Simulation summary

Task: estimate the RPBE//rev-vdW-DF2 result for MoF₅* + Si* ⟶ MoF₄* + SiF* on the mixed Mo-Si termination of tetragonal MoSi₂(110) (remark: a much lower path may exist).
Answer: activation barrier from the separately adsorbed reactants 1.31 eV

Q: What does optB88-vdW//rev-vdW-DF2 give for the surface reaction ZrBr₄* + H* ⟶ ZrBr₃* + HBr* over a ZrSi₂(021) slab with Si termination, in the c < a < b axis setting (remark: the same calculation in rev-vdW-DF2 missed its lab check; the path's real top is probably higher; only an estimate, as no saddle converged)?
A: The activation barrier from the separately adsorbed reactants is 2.08 eV.

Q: What does rev-vdW-DF2 give for *CH₃C(O)CHCHCHCH + *O → *CH₂C(O)CHCHCHCH + *OH on Pt(111) (remark: this method missed its lab check; the barrier may be too low, as DFT didn't follow the whole path)?
A: The activation barrier from the separately adsorbed reactants is 1.08 eV.

Task: estimate the r2SCAN+rVV10//rev-vdW-DF2 result for the reaction Ir(EtCp)* + O* → Ir* + cyclo[C(CH2CH3)(O)CHCHCHCH]* on Ir(100) (remark: the same calculation in rev-vdW-DF2 missed its lab check; only an estimate, as no saddle converged).
Answer: activation barrier from the separately adsorbed reactants 2.88 eV

Q: What does optB88-vdW//rev-vdW-DF2 give for the reaction Rh(MeCp)(chd)* + O* → Rh(cyclo[C(CH2)CHCHCHCH])(chd)* + OH* on Rh(211) precovered with 7.9 O per nm² (1.78 nm² cell, chd: 1,3-cyclohexadiene) (remark: the same calculation in rev-vdW-DF2 missed its lab check on clean surfaces' barriers; the layer rearranges into a higher form than its reference, and a lower one may exist; an adsorbate's ring lies on the surface, and has nearly left its metal)?
A: The activation barrier from the separately adsorbed reactants is 0.84 eV.

Task: estimate the optB88-vdW//rev-vdW-DF2 result for adsorbed RuCl₄ reacting with adsorbed H to give adsorbed RuCl₃ plus adsorbed HCl on the Al-terminated (100) surface of RuAl precovered with 16.7 H per nm² (simulation cell of 1.07 nm² in the surface plane) (remark: the same calculation in rev-vdW-DF2 missed its lab check on clean surfaces' barriers; the layer rearranges into a higher form than its reference, and a lower one may exist; it may split as it lands; the barrier may be too high, as the path starts above the reactants' lowest state; only an estimate, as no saddle converged; further bonds break past the saddle).
Answer: activation barrier from the separately adsorbed reactants 4.01 eV

Q: What does r2SCAN+rVV10//rev-vdW-DF2 give for the reaction Ni(Me-amd)2* + H* → Ni(Me-amd)* + HMe-amd* on Ni/Si-terminated NiSi(111) precovered with 2.6 H per nm² (1.54 nm² cell, HMe-amd: N,N'-dimethylacetamidine, Me-amd: N,N'-dimethylacetamidinate) (remark: the same calculation in rev-vdW-DF2 missed its lab check on clean surfaces' barriers; the layer rearranges into a higher form than its reference, and a lower one may exist)?
A: The activation barrier from the separately adsorbed reactants is 1.28 eV.

Q: What does RPBE//rev-vdW-DF2 give for the reaction Co(tmeda)Cl2* + H* → Co(tmeda)Cl* + HCl* on Co/Si-terminated CoSi2(110) (tmeda: tetramethylethylenediamine) (remark: the path's real top is probably higher; probably too high; only an estimate, as no saddle converged)?
A: The activation barrier from the separately adsorbed reactants is 0.34 eV.

Q: What does RPBE//rev-vdW-DF2 give for the reaction Cu(dmap)2* + H* → Cu(dmap)* + Hdmap* on Al-terminated θ-CuAl2(001) precovered with 16.4 H per nm² (1.83 nm² cell, Hdmap: 1-dimethylamino-2-propanol, dmap: 1-dimethylamino-2-propoxide) (remark: the surface itself rearranges; a bond is so stretched that an adsorbate may be little more than its pieces; the layer rearranges into a higher form than its reference, and a lower one may exist; an adsorbed state may be short-lived; it may split as it lands; the barrier may be far too high, as the path may not begin at the reactant's lowest pose; may include a further rebuilding of the surface)?
A: The activation barrier from the separately adsorbed reactants is 3.22 eV.

Q: What does optB88-vdW//rev-vdW-DF2 give for Si₂H₆* + Cl* -> SiH₃SiH₂* + HCl* on Co/Si-terminated CoSi(100), Cl precoverage 8.5 per nm² (simulation cell of 1.17 nm² in the surface plane) (remark: the same calculation in rev-vdW-DF2 missed its lab check on clean surfaces' barriers; the surface itself rearranges; it may split as it lands; the layer rearranges into a higher form than its reference, and a lower one may exist)?
A: The activation barrier from the separately adsorbed reactants is 2.01 eV.

Task: estimate the RPBE//rev-vdW-DF2 result for the reaction SiH4* + F* → SiH3* + HF* on Mo(321) precovered with 10.8 F per nm² (1.11 nm² cell) (remark: the layer rearranges into a higher form than its reference, and a lower one may exist; an adsorbed state may be short-lived; it may split as it lands).
Answer: activation barrier from the separately adsorbed reactants 1.41 eV

Task: estimate the RPBE//rev-vdW-DF2 result for the reaction Ni(CH3CH(CH2)CH3)Cl* + H* → NiCl* + CH3CH(CH3)CH3* on Al-terminated Ni2Al3(10-11) (remark: the path may rise further; only an estimate, as no saddle converged).
Answer: activation barrier from the separately adsorbed reactants 0.95 eV